Calculated properties

compound; space group; functional; result
Be3Mg5S6Se2; P3m1; PBEsol; "elastic modulus C13 40.87 GPa; elastic modulus C33 135.7 GPa; elastic modulus C44 12.60 GPa; ν_VRH 0.353; longitudinal acoustic velocity (polycrystalline average) 5.939 km/s; transverse acoustic velocity vT in polycrystalline form 2.830 km/s"
AgH6K2Rh; P-3m1; LAK; volume 15.4 A^3/atom